Calculated properties

- monoclinic SnGeSiN4 in Pm, bismuth-on-germanium substitution (site 2 of 2), sublattice concentration 1/4: PBE+D3(BJ) (remark: doubtful: the moment doesn't fit the electron count, so bands are partly filled on this k-mesh) total spin magnetic moment of the cell 0.791 μB, maximum local spin moment 0.229 μB
- monoclinic Cd5S3Se2 in Cm, arsenic-on-selenium substitution (site 1 of 2), sublattice concentration 1/6: LDA (remark: doubtful: the moment doesn't fit the electron count, so bands are partly filled on this k-mesh) total spin magnetic moment of the cell 0.556 μB, maximum local spin moment 0.244 μB
- tetragonal chromium nitride in I4/mmm, oxygen-on-nitrogen substitution, sublattice concentration 1/16: r2SCAN+rVV10 total spin magnetic moment of the cell 0.023 μB, maximum local spin moment 2.300 μB
- orthorhombic magnesium tantalate in Pmn2_1, phosphorus-on-oxygen substitution (site 4 of 4), sublattice concentration 1/24: r2SCAN+D3(BJ) total spin magnetic moment of the cell 1 μB, maximum local spin moment 0.365 μB
- trigonal InAl2P2As in P3m1, oxygen-on-phosphorus substitution (next to 1 Al and 3 In), sublattice concentration 1/8: PBE+D3(BJ) (remark: doubtful: the moment doesn't fit the electron count, so bands are partly filled on this k-mesh) total spin magnetic moment of the cell 0.555 μB, maximum local spin moment 0.094 μB
- GeBi2Te4, Cd substituting for Bi in a sheet, under +1% of biaxial strain in its plane, 1 in 8: GGA-PBE (remark: doubtful) total spin magnetic moment of the cell 0.956 μB
- Mn4Al11 in P-1, Fe substituting for Al (site 3 of 6), 1 in 22: RPBE total spin magnetic moment of the cell 7.004 μB, maximum local spin moment 2.226 μB
- sinoite (disilicon dinitride oxide), bismuth-on-silicon substitution, doped with 12.5% bismuth: GGA-PBE total spin magnetic moment of the cell 1 μB, maximum local spin moment 0.165 μB
- cubic barium chloride, potassium-on-barium substitution, doped with 25% potassium: GGA-PBEsol (remark: doubtful) total spin magnetic moment of the cell 0.223 μB, maximum local spin moment 0.026 μB
- HfZr3O8 in P-4m2, Ta substituting for Zr (site 2 of 2), 16.7% Ta: LDA total spin magnetic moment of the cell 0.919 μB, maximum local spin moment 0.513 μB
- hexagonal CsMgCl3 in P63/mmc, neutral Cl vacancy, 30-atom cell: GGA-PBE total spin magnetic moment of the cell 1 μB, maximum local spin moment 0.062 μB
- L12 AlFe3 in Pm-3m, neutral missing aluminum atom, supercell of 32 atoms: GGA-PBEsol (remark: doubtful) total spin magnetic moment of the cell 55.06 μB
- B2 cesium chloride, neutral missing cesium atom, supercell of 32 atoms: GGA-PBEsol (remark: doubtful: the moment doesn't fit the electron count, so bands are partly filled on this k-mesh) total spin magnetic moment of the cell 0.779 μB, maximum local spin moment 0.056 μB
- Ge3Si in P63mc, P substituting for Ge (next to 4 Ge), 1 in 24: WC (remark: doubtful) total spin magnetic moment of the cell 0.001 μB, maximum local spin moment 0.000 μB
- tetragonal strontium magnesium tungstate, neutral missing magnesium atom, supercell of 40 atoms: r2SCAN+D3(BJ)-ATM total spin magnetic moment of the cell 2 μB, maximum local spin moment 0.187 μB
- monoclinic AsPN2F4 in Cm, silicon-on-nitrogen substitution (site 1 of 2), sublattice concentration 1/6: LDA total spin magnetic moment of the cell 1 μB, maximum local spin moment 0.238 μB
- cristobalite-like boron phosphate, cadmium-on-boron substitution, sublattice concentration 1/5: mBJ total spin magnetic moment of the cell 1 μB, maximum local spin moment 0.159 μB
- triclinic GaAl3P2As2 in P1, titanium-on-aluminum substitution (next to 1 As and 3 P), sublattice concentration 1/12: GGA-PBEsol total spin magnetic moment of the cell 0.999 μB, maximum local spin moment 0.716 μB
- CuPt-type InGaP2, neutral antisite indium on the phosphorus sublattice (next to 1 Ga and 3 In), supercell of 28 atoms: LDA total spin magnetic moment of the cell 0.000 μB, maximum local spin moment 0.000 μB
- eulytite (bismuth orthosilicate), neutral antisite silicon on the bismuth sublattice, supercell of 38 atoms: GGA-PBE total spin magnetic moment of the cell 1 μB, maximum local spin moment 0.326 μB
- NaMnO2 in P-1, neutral Na vacancy, 24-atom cell: GGA-PBEsol total spin magnetic moment of the cell 1 μB, maximum local spin moment 3.503 μB
- Cd4Zn4SbSe5Te2 in Pmm2, far pair: r2SCAN+D3(BJ) (remark: doubtful) total spin magnetic moment of the cell 0.250 μB, maximum local spin moment 0.028 μB
- monoclinic InGaAlSb3 in Cm, neutral interstitial antimony, supercell of 36 atoms: GGA-PBEsol (remark: doubtful) total spin magnetic moment of the cell 0.208 μB, maximum local spin moment 0.021 μB
- monoclinic hafnium titanate in P2_1, niobium-on-titanium substitution, doped with 25% niobium: GGA-PBE total spin magnetic moment of the cell 1 μB, maximum local spin moment 0.296 μB
- cubic Li3SbTe4 in P-43m, neutral antisite tellurium on the antimony sublattice, supercell of 32 atoms: GGA-PBEsol total spin magnetic moment of the cell 0.989 μB, maximum local spin moment 0.088 μB
- monoclinic Rb2GeS3 in C2/m, bromine-on-sulfur substitution (site 1 of 3), doped with 16.7% bromine: rSCAN total spin magnetic moment of the cell 1 μB, maximum local spin moment 0.176 μB
- defect chalcopyrite cadmium gallium telluride in I-4, neutral missing cadmium atom, supercell of 35 atoms: GGA-PBE (remark: doubtful) total spin magnetic moment of the cell 0.239 μB, maximum local spin moment 0.021 μB
- orthorhombic HfSn3O8 in C222, vanadium-on-tin substitution (site 2 of 2), sublattice concentration 1/12: r²SCAN total spin magnetic moment of the cell 1 μB, maximum local spin moment 0.807 μB
- anatase-type ZrO2 in I41/amd, N substituting for O, 1 in 20: vdW-DF total spin magnetic moment of the cell 1 μB, maximum local spin moment 0.790 μB
- tetragonal lead titanate in P4mm, indium-on-lead substitution, doped with 16.7% indium: LDA+U total spin magnetic moment of the cell 0.995 μB, maximum local spin moment 0.473 μB
- alpha-PbO2-type germanium dioxide, silver-on-germanium substitution, doped with 12.5% silver: GGA-PBEsol total spin magnetic moment of the cell 1 μB, maximum local spin moment 0.359 μB
- rhombohedral NiPtF6 in R-3, neutral antisite platinum on the nickel sublattice, supercell of 32 atoms: GGA-PBEsol total spin magnetic moment of the cell 5.926 μB, maximum local spin moment 1.621 μB